First-principles data

- V_O–N complex near the HfO2/GaN(0001) interface, 0.8 Å from the Ga-face GaN (0001) interface (interface 1) into the amorphous HfO2: TASK (remark: one site in one model; a metastable level in HSE06; includes a wider rearrangement of the stack; the same calculation in HSE06 missed its lab check) thermodynamic charge-state transition energy (+1/0) from the valence band top of GaN 0.91 eV, thermodynamic charge-state transition energy (0/-1) from the valence band top of GaN 0.50 eV
- interstitial O near the Al2SiO5/GaN(0001) interface, depth 4.6 Å in a-Al2SiO5 from interface 2 (N-face GaN (000-1) against Al2SiO5), coordinated by 2 Al and 1 O at q = 0, by 2 Al at q = -2: TASK (remark: one site in one model; includes a wider rearrangement of the stack; the defect moves or rebonds away from this site; its depth differs with its charge; the same calculation in HSE06 missed its lab check) thermodynamic charge-state transition energy (0/-2) from the valence band top of GaN 0.31 eV
- V_O–H complex near the SiO2/polar GaN interface, 2.5 Å from the Ga-face GaN (0001) interface (interface 1) into the amorphous SiO2: HISS (remark: one site in one model; the passivant doesn't stay bonded at the defect; the defect moves or rebonds away from this site; the same calculation in HSE06 missed its lab check) thermodynamic charge-state transition energy (+3/+1) from the valence band top of GaN 1.90 eV
- H interstitial at Si3N4/polar GaN interfaces, defect 3.7 Å deep in GaN from interface 1, gallium face (0001) in contact with Si3N4, attached to 1 N when its charge is +1 and 2 Ga when it is -1: DFT-r2SCAN (remark: one site in one model; one charge is only metastable; the H stays a proton, with its electrons on the stack's own atoms; the same calculation in HSE06 missed its lab check) thermodynamic charge-state transition energy (+1/0) from the valence band top of GaN 2.61 eV
- an N vacancy near the interface of Al2O3 on GaN(0001), 4.1 Å into the GaN from interface 1, the Ga face, (0001), of GaN against Al2O3: HISS (remark: one site in one model; a metastable level in HSE06; the same calculation in HSE06 missed its lab check) thermodynamic charge-state transition energy (+3/+2) from the valence band top of GaN 0.92 eV, thermodynamic charge-state transition energy (+2/+1) from the valence band top of GaN 0.87 eV
- N vacancy with added 2 H near the interface of pseudomorphic Al0.25Ga0.75N on GaN(0001), 1.0 Å into the Al0.25Ga0.75N from interface 1, the Ga face, (0001), of GaN against Al0.25Ga0.75N: DFT-HSE06 (remark: one site in one model; a metastable level; this method missed its lab check) thermodynamic charge-state transition energy (+3/+2) from the valence band top of GaN 2.30 eV, thermodynamic charge-state transition energy (0/-1) from the valence band top of GaN 3.20 eV
- interstitial H near the interface of pseudomorphic Al0.5Ga0.5N on GaN(0001), 2.4 Å into the Al0.5Ga0.5N from interface 1, the Ga face, (0001), of GaN against Al0.5Ga0.5N, bonded to 1 N at charge +1, bonded to 1 Al + 2 Ga at charge -1: HISS (remark: one site in one model; one charge is only metastable; the same calculation in HSE06 missed its lab check) thermodynamic charge-state transition energy (+1/0) from the valence band top of GaN 4.15 eV